With DFT-HSE06, we obtain for a thin (001)-oriented layer of CaLaSi₂ (about 13 Å thick (on the ordered crystal's own axes), with Sn for the outermost Si) a workfunction of 3.95 eV. With PET-OMat-S (machine-learned potential), we obtain for MgSc₄Al₅ in P4/mmm (remark: without LO-TO splitting) a maximum zone-center phonon frequency (no LO-TO splitting) of 276 cm⁻¹.